DFT results

a-InGaZnO4 (low density, 5.24 g/cc), 9 O atoms (those within 4 Å of the defect) at interstitial H (charge -1; as H on metal; nearest metals Zn at 1.7 Å, Zn at 1.8 Å, In at 3.1 Å, In at 3.4 Å and Zn at 3.7 Å) by r2SCAN (remark: not checked against measurements; a learned potential made the glass; the structure isn't a minimum in HSE06; usually not the lowest form at this charge; includes a lasting rearrangement of the glass; without the cell's charged background, about 0.2 eV higher per unit of positive charge) -> mean O 1s binding energy shift in the initial-state approximation, relative to the same atoms without the defect 0.02 eV
amorphous In-Ga-Zn-O (In:Ga:Zn = 1:1:2), 10 non-hydroxyl O atoms (those within 4 Å of the defect) at interstitial H (charge -1; as a hydroxyl; nearest metals Zn at 2.3 Å, Zn at 2.4 Å, In at 2.5 Å, Ga at 2.6 Å and Ga at 2.8 Å) by r2SCAN (remark: not checked against measurements; a learned potential made the glass; it may ionize in a larger cell; metals trap two of the electrons, and in HSE06 such forms are almost never as stable as charge +1; without the cell's charged background, about 0.2 eV higher per unit of positive charge) -> mean O 1s binding energy shift in the initial-state approximation, relative to the same atoms without the defect -0.26 eV
amorphous In-Ga-Zn oxide (In:Ga:Zn = 3:1:2), 12 non-hydroxyl O atoms (those within 4 Å of the defect) at interstitial H (charge +1; as a hydroxyl; nearest metals Zn at 2.2 Å, Ga at 2.5 Å, Ga at 2.8 Å, Zn at 2.8 Å and In at 3.0 Å) by r2SCAN (remark: not checked against measurements; a learned potential made the glass; without the cell's charged background, about 0.2 eV higher per unit of positive charge) -> mean O 1s binding energy shift in the initial-state approximation, relative to the same atoms without the defect 0.13 eV
amorphous In-Ga-Zn oxide (In:Ga:Zn = 2:1:1), 13 O atoms (those within 4 Å of the defect) at interstitial H (charge -1; as H on metal; nearest metals Ga at 1.6 Å, In at 2.1 Å, Ga at 2.9 Å, Ga at 3.3 Å and Ga at 3.7 Å) by r2SCAN (remark: not checked against measurements; a learned potential made the glass; usually not the lowest form at this charge; includes a lasting rearrangement of the glass; without the cell's charged background, about 0.2 eV higher per unit of positive charge) -> mean O 1s binding energy shift in the initial-state approximation, relative to the same atoms without the defect -0.10 eV
amorphous In-Ga-Zn-O (In:Ga:Zn = 2:3:1), 13 O atoms (those within 4 Å of the defect) at interstitial H (charge -1; as H on metal; nearest metals In at 1.8 Å, Ga at 1.8 Å, Zn at 2.8 Å, Ga at 3.0 Å and In at 3.1 Å) by r2SCAN (remark: not checked against measurements; a learned potential made the glass; usually not the lowest form at this charge; without the cell's charged background, about 0.2 eV higher per unit of positive charge) -> mean O 1s binding energy shift in the initial-state approximation, relative to the same atoms without the defect -0.22 eV
amorphous indium-zinc oxide (1:1 In:Zn), 11 O atoms (those within 4 Å of the defect) at an O vacancy holding one H (charge +1; as H on metal; the missing O was bonded to 2 In and 1 Zn; nearest metals Zn at 1.9 Å, In at 1.9 Å, In at 2.1 Å, Zn at 3.4 Å and Zn at 3.5 Å) by r2SCAN (remark: not checked against measurements; a learned potential made the glass; without the cell's charged background, about 0.2 eV higher per unit of positive charge) -> mean O 1s binding energy shift in the initial-state approximation, relative to the same atoms without the defect 0.19 eV
amorphous In-Ga-Zn oxide (In:Ga:Zn = 2:2:1), 13 non-hydroxyl O atoms (those within 4 Å of the defect) at interstitial H (charge +1; as a hydroxyl; nearest metals Ga at 2.3 Å, Ga at 2.5 Å, Zn at 2.6 Å, In at 2.7 Å and Zn at 3.2 Å) by r2SCAN (remark: not checked against measurements; a learned potential made the glass; without the cell's charged background, about 0.2 eV higher per unit of positive charge) -> mean O 1s binding energy shift in the initial-state approximation, relative to the same atoms without the defect 0.14 eV
monoclinic ZrO2(010) sandwiched between TiN(001) electrodes with an excess of 5.5 O atoms/nm², model's 3 O atoms bonded to two Ti and one Zr in the monoclinic ZrO2(010) in a stack by PBEsol on r2SCAN geometries (remark: atoms' shifts narrowly missed their lab check; one small model of the interface; the shift's zero is unsure by a few tenths of an eV) -> mean O 1s binding energy shift in the initial-state approximation with respect to the average line position in monoclinic ZrO2(010) at 3 to 5.5 Å from the metal -0.10 eV, lowest initial-state O 1s XPS chemical shift, referenced to the average peak position in monoclinic ZrO2(010) between 3 and 5.5 Å from the metal -0.11 eV, upper end of the range of initial-state oxygen 1s XPS shifts from the mean peak position in monoclinic ZrO2(010) at a distance of 3 to 5.5 Å from the metal -0.08 eV